With r2SCAN+rVV10//rev-vdW-DF2, we obtain for NH3 adsorbed on Ru(10-15) precovered with 1.8 acac per nm² (1.69 nm² cell, acac: acetylacetonate) (remark: the same calculation in rev-vdW-DF2 missed its lab check on clean surfaces) an adsorption energy ΔE_ads (exothermic negative) of -1.83 eV.
Calculations on an ordered monolayer of the carboxylic acid C12H24O3 (R-COOH → RCOO* + H*, R = 11-hydroxyundecyl, H* on a surface anion) on bare GaN(10-10) surface (areal density 4.06 nm⁻², 2-molecule supercell) with BEEF-vdW on rev-vdW-DF2 geometries (remark: this kind of calculation missed its lab check; such changes were mostly too negative) yield a work function shift ΔΦ on coating (vacuum-level step, excluding band bending) of -0.10 eV.
Calculations on the reaction SiH2(g) + H* → SiH3* (insertion in a surface bond) at a surface In atom on hydrogen-terminated InN(0001) surface (0.75 ML H coverage, 1.30 nm² surface cell) with r2SCAN+rVV10 (remark: a structure isn't fully relaxed; the path's product lies well above the lowest) yield a ZPE correction to the reaction energy, separated reactants → product of 0.14 eV.
With PBEsol on HSE06 geometries, we obtain for the Ca–Hf complex (Ca_Al–Hf_Al) in alpha-Al2O3 in R-3c (charge +1, spin 1/2, about C1 symmetry, nucleus: Ca with 6 O at 2.06 to 2.41 Å, part of the defect, 4.07 Å from the atom with the most spin) (remark: the isotropic part lacks core polarization) an isotropic hyperfine coupling constant a_iso of ⁴³Ca of -5.02 MHz and an anisotropic ⁴³Ca hyperfine constant b (A∥ = a + 2b) of -4.20 MHz.
With DFT-HSE06, we obtain for a regular C-C bond with added N near the interface of SiO2 on the polar faces of 4H-SiC (model 4) (1.1 Å into the 4H-SiC from interface 1, the Si face, (0001), of 4H-SiC against SiO2) (remark: one site in one model; one charge is only metastable; the passivant doesn't stay bonded at the defect; the defect moves or rebonds away from this site; includes a wider rearrangement of the stack; this method missed its lab check) an E_t − E_v (+2/+1), 4H-SiC of -0.32 eV.
Calculations on the Ti–O complex (Ti_Hf–O_i) in o-HfO2 in Pca21 (charge +1, spin 1/2, about C1 symmetry, nucleus: Ti with 8 O at 1.91 to 2.70 Å, part of the defect, 2.16 Å from the atom with the most spin) with DFT-HSE06 (remark: transition-metal guests' couplings missed their lab check; this charge is never the stable one; the electron may be partly the host's own) yield an isotropic HFCC of titanium-47 of 1.67 MHz and a dipolar hyperfine constant T for ⁴⁷Ti (A∥ = a_iso + 2T) of 0.23 MHz.
With DFT-HSE06, we obtain for the La–Ta complex (La_Hf–Ta_Hf) in ordered Hf0.5Zr0.5O2 in Pc (atomically ordered alloy, global-minimum geometry for each charge state q) (remark: the spin is unsure; its two charges lie on unlike sites or axes; not checked against measurements) a (-/2-) defect level above the top of the valence band of 5.18 eV, a pressure dependence of the (-1/-2) level above E_V, d(E_T − E_V)/dP of 5 meV/GPa and a pressure derivative of the (-1/-2) level depth below the conduction-band minimum of 6 meV/GPa.
Calculations on an O atom (bonded to 2 In and 1 Zn; to 3 In and 1 Zn without the defect; 1.55 Å from the defect) at interstitial H (charge -1; as a hydroxyl; nearest metals Zn at 2.5 Å, In at 2.6 Å, In at 2.6 Å, Ga at 2.6 Å and In at 2.9 Å) in a-In–Ga–Zn–O with cation ratio In:Ga:Zn = 3:1:1 with DFT-r2SCAN (remark: such values missed their lab check; a learned potential made the glass; metals trap two of the electrons, and in HSE06 such forms are almost never as stable as charge +1; includes a lasting rearrangement of the glass) yield a ¹⁷O quadrupolar coupling constant C_Q of 3.54 MHz and a η (EFG) of 0.84.
With RPBE on r2SCAN geometries, we obtain for one impact of a neutral 35 eV Ar atom on Si(100)-(2×1), with one F on each dimer atom (incident along the normal, aimed at a point 0.1 Å from the highest atom, which is F, on a line that passes 0.11 Å from F 1.5 Å above the top and 0.60 Å from Si at the top, slab at 0 K) (remark: not checked against measurements; a longer run might end differently; one trajectory, not a mean) a lasting change in total energy on going from the undisturbed target and free incident particle to the relaxed target plus any departed particles at rest of 3.18 eV.
With DFT-PBEsol, we obtain for an Nb cluster (n = 5) deposited on α-cristobalite SiO2(101) with 4.9 Q³ (single) silanols per nm² (before reaction with the surface) (remark: the same calculation in r2SCAN+rVV10 missed its lab check; may include a change of the surface itself; rests on an intact structure that is metastable against reacting with the surface; the flat form isn't level) a relative energy of the upright or heaped isomer with respect to the flat-lying isomer of -1.67 eV.
Calculations on an O atom (bonded to 1 In, 1 Ga and 1 Zn; to 2 In, 1 Ga and 1 Zn without the defect; 3.38 Å from the defect) at an O vacancy with one H 3.2 Å away (charge -1; as H on metal; the missing O was bonded to 3 In and 1 Ga; the metals nearest to the vacant site are Zn at 1.4 Å, In at 1.8 Å, In at 2.3 Å, Ga at 3.0 Å and Ga at 3.5 Å) in low-density amorphous structure of InGaZnO4 at 5.53 grams per cubic centimetre with LAK on r2SCAN geometries (remark: such values missed their lab check; a learned potential made the glass; metals trap two of the electrons, and in HSE06 such forms are almost never as stable as charge +1; includes a lasting rearrangement of the glass; the sign means little, as η is near 1) yield a ¹⁷O quadrupolar coupling constant C_Q of 3.28 MHz.
Calculations on the reaction SiHCl3(g) → SiHCl2* + Cl* (dissociative adsorption; SiHCl2 goes to the Ge atom and Cl to the Sn atom) at the two atoms of one dimer (bare Ge and bare Sn) on otherwise H-covered Ge(001)-2×1 (2.56 nm² cell) with HSE06-D3(BJ)//r2SCAN+rVV10 (remark: r2SCAN+rVV10 missed its lab check on barriers) yield an activation energy from the adsorbed state of 0.63 eV, an apparent activation energy (TS relative to the separated reactants) of 0.01 eV, an activation energy of the reverse reaction of 1.71 eV and an overall energy barrier (largest rise from any state to a later one) of 0.63 eV.
With DFT-r2SCAN, we obtain for Ru at the Σ5 (310)[001] symmetric tilt grain boundary in bcc W (one solute atom per 0.79 nm²) (remark: only its sign was checked against measurements) a Rice-Wang strengthening energy per solute atom (positive = strengthening, negative = embrittling), solute left at its as-cleaved site of -0.49 eV and an areal change in separation energy caused by the solute, with no solute rearrangement to other sites on the fracture surface of -0.10 J m-2.
Calculations on Cu on Zn's site next to a vacancy of O in wurtzite ZnO in P63mc (net spin 1 μB at charge 0 and 0 μB at charge -1) with HISS + one-dimensional multiphonon theory with HSE06 coupling (remark: one charge is never the lowest (negative U); the carrier changes its orbital on the way; from an extrapolated curve; other routes probably dominate; such values missed their lab check badly, and real capture can be far faster) yield a hole capture cross section by direct multiphonon emission at 300 K for the defect in charge state -1 of 2.5e-19 cm².
Calculations on CoH(PF3)4* → CoH(PF3)3* + PF3* on the (100) face of CoSi, Co/Si-terminated, with 6.4 Cl nm⁻² preadsorbed (A = 1.56 nm²) with r2SCAN+rVV10//rev-vdW-DF2 (remark: the same calculation in rev-vdW-DF2 missed its lab check on clean surfaces' barriers; the energy of spin polarization is rev-vdW-DF2's; the slab's lower magnetic state isn't used; the clean surface's value is doubtful) yield a coverage-induced shift of the transition-state energy from its clean-surface value, both relative to the gas phase of 1.27 eV.
Calculations on an O atom (bonded to 3 In and 1 Ga; 4.00 Å from the defect) at an O vacancy holding one H (charge -1; as H on metal; the missing O was bonded to 4 In; nearest metals In at 2.1 Å, In at 2.2 Å, In at 2.3 Å, In at 2.4 Å and Ga at 2.7 Å) in indium gallium oxide (amorphous, 2 In per 1 Ga) with DFT-r2SCAN (remark: such values missed their lab check; a learned potential made the glass; it may ionize in a larger cell; metals trap two of the electrons, and in HSE06 such forms are almost never as stable as charge +1) yield a ¹⁷O quadrupolar coupling constant C_Q of -2.44 MHz and a η (EFG) of 0.75.
Calculations on GeH3OH + H2O → GeH2(OH)2 + H2 (gas-phase protonolysis) with ωB97X-D3(BJ) yield a d(Ge-H) for the reacting bond of reactant 1 of 1.54 Å, a Mayer bond index for the Ge-H bond that reacts in the first reactant of 0.94, a q_Hirshfeld(Ge) in the first reactant of 0.38 e, a bond distance d(H–O) (reactant 2, reacting bond) of 0.96 Å and a Mayer bond order (MBO) of the reactive H–O bond in the second reactant of 1.00.
With r2SCAN+rVV10, we obtain for the reaction In-O + NH3 → In-NH2 + H-O of one molecule with one In-O bond in a-In2O3 (reacting bond 2.15 Å, picked for a low product, attacked In CN(O) = 6, leaving O CN(In) = 4, angles to the bond 95°/103°/124°) (remark: a learned potential made the glass; leaves out any barrier to the bond's final parting) a theoretical E_g (Γ point, TS) of 0.95 eV.
With LAK on r2SCAN geometries, we obtain for a Zn atom (neighbours O at 1.95, 1.97, 2.08 and 2.11 Å; nearest metal Zn at 2.77 Å; 2.52 Å from the defect) at an O vacancy holding one H (charge 0; as H on metal; the missing O was bonded to 1 Ga and 3 Zn; nearest metals Zn at 1.5 Å, Ga at 2.0 Å, Zn at 2.5 Å, Ga at 3.1 Å and Zn at 3.1 Å) in a-In–Ga–Zn–O with cation ratio In:Ga:Zn = 1:3:6 (remark: not checked against measurements; a learned potential made the glass; the isotropic part lacks core polarization; this form is never the stable one in HSE06) a contact hyperfine coupling to the Zn-67 nucleus of 10.1 MHz, a zinc-67 principal hyperfine parameter A of smallest magnitude of 8.6 MHz, a ⁶⁷Zn hyperfine coupling A_yy (intermediate-magnitude principal value) of 9.1 MHz and a principal ⁶⁷Zn hyperfine coupling constant of largest magnitude of 12.7 MHz.
With HSE06 + transition-state theory with r2SCAN prefactors, we obtain for interstitial hydrogen in amorphous indium gallium zinc oxide (In:Ga:Zn = 1:3:2) (168-atom model no. 5) (remark: a learned potential made the glass; the activation energy is too high, to judge by measurements) a log10 of the diffusion pre-exponential factor D_0 in cm²/s, charge state +1, 100 to 400 °C of -1.0.
Calculations on a substitutional Re impurity at the Al site (Re_Al) in normal spinel MgAl2O4 with DD-RSH-CAM (remark: the carriers may be the host's own; a charge may not be stable) yield a most positive thermodynamically stable charge state of 4 e.
Calculations on the reaction Hf(NH3)I3* → Hf(NH3)I2* + I* on Hf/N-terminated HfN(100) with optB88-vdW//rev-vdW-DF2 (remark: the same calculation in rev-vdW-DF2 missed its lab check) yield an intrinsic activation energy of the surface step, from the adsorbed reactant of 0.17 eV.
With optB88-vdW//rev-vdW-DF2, we obtain for the reaction Ti(N(CH3)2)4* → Ti(CH3NCH2)(N(CH3)2)3* + H* on Si-terminated C54-TiSi2(111) precovered with 8.8 Cl per nm² (A = 1.82 nm²) (remark: the same calculation in rev-vdW-DF2 missed its lab check on clean surfaces' barriers; the surface itself rearranges; an adsorbed state may be short-lived; only a state on top of the layer, and a chemisorbed one may have been missed; the layer has a lower arrangement that the search missed; the layer rearranges into a higher form than its reference, and a lower one may exist; may include a further rebuilding of the surface) an intrinsic activation energy of the surface step, from the adsorbed reactant of 1.55 eV.
Calculations on gaseous SeCl(OMe) (name: chloro(methoxo)selenium) with binary-encounter-Bethe (BEB) theory on G0W0 levels//ωB97X-D3(BJ) (remark: not checked against measurements) yield a total EI cross section (70 eV) of 12.2 Å², a total EI cross section (100 eV) of 11.8 Å², a total EI cross section (200 eV) of 9.26 Å², a total EI cross section (500 eV) of 5.38 Å² and a total EI cross section (1000 eV) of 3.24 Å².
Calculations on an isolated Pt adatom on Rh(111) under 3% biaxial compressive strain with r2SCAN+rVV10 (remark: not checked against measurements; the slab's magnetism may be an artefact) yield a minimum activation energy for surface diffusion by hopping of 0.194 eV.
With PBEsol on r2SCAN+rVV10 geometries, we obtain for a free-standing (110) film of 6 cation layers cut from rutile (P42/mnm) SnO2 (2×1 cell, bare, doped with 1 Zn for Sn and 1 O vacancy per 43 Å² cell, dopants in the outermost cation layer) (remark: the same calculation in r2SCAN+rVV10 missed its lab check) an E_seg, energy with the dopant at the segregated site minus that with it at the film center of -1.633 eV per Zn.
Calculations on an O atom (bonded to 2 Ga and 1 Zn; 2.73 Å from the defect) at an O vacancy holding one H (charge -1; as H on metal; the missing O was bonded to 2 Ga and 1 Zn; nearest metals Ga at 1.8 Å, Ga at 1.9 Å, Ga at 3.1 Å, Ga at 3.1 Å and Zn at 3.3 Å) in gallium zinc oxide (amorphous, 2 Ga per 1 Zn) with DFT-r2SCAN (remark: not checked against measurements; a learned potential made the glass; metals trap two of the electrons; without the cell's charged background, about 0.2 eV higher per unit of positive charge; with the core hole its sign may differ) yield an initial-state oxygen 1s core-electron binding energy minus its mean value in the film without defects of -0.16 eV and an O 1s binding energy shift in the initial-state approximation, relative to the same atom without the defect of 0.01 eV.
With HSE06-D3(BJ), we obtain for the band of the wag of NH2 bonded to Al (mixed with the torsion of NH2 bonded to Al; 5 modes per cell) at the reacting site before the step N-H* + HfCl4 → N-HfCl3* + HCl on AlN(10-10) with NH2 and H coadsorbed one per site on all first-layer Al and N atoms respectively (simulation cell of 0.9 nm²) (remark: not checked against measurements; this method's intensities are noisy here, and weak ones by twofold or more) an IR band intensity per simulation cell (electric field along the surface normal) of 0.2 km/mol.
Calculations on an O vacancy near the interface of amorphous Al2O3 on monolayer MoS2 (6.3 Å from interface 2 in a-Al2O3, coordinated by 3 Al) with HSE06+D3(BJ) (remark: one site in one model) yield a total spin magnetization in charge state +2 of 0.00 μ_B and a d_min(Al–Al) across the vacancy, q = +2 of 3.22 Å.
Calculations on the reaction Al(C2H5)2(hfac)* → Al(C2H5)2* + hfac* on Al/Cu-terminated θ-CuAl2(101) (hfac: hexafluoroacetylacetonate) with rev-vdW-DF2 (remark: this method puts whole depositions too far uphill; the surface itself rearranges) yield a reaction energy for separately adsorbed reactants and products of 0.64 eV.
Calculations on gaseous CoCp(C2Me2) (name: (2-butyne)(cyclopentadienyl)cobalt) with ωB97M-V without VV10//ωB97X-D3(BJ) (remark: a ground state's spin is unsure) yield a μ_tot of 1.94 D.
Calculations on a surface Co atom (bonded to 7 Si, and to Si of the adsorbate; 0.5 Å below the adsorbate-free surface's top heavy atom) beside intact adsorbed SiH3 on bare CoSi2(111), ending in a Si-Co-Si trilayer (coverage 0.91 per nm²) with PBEsol ΔSCF on r2SCAN+rVV10 geometries (remark: its lab check passed, but had no case like this; its calibration, in a metal, may not carry over) yield a BE(Co 2p3/2) relative to the Fermi edge with single-line experimental calibration of 778.73 eV.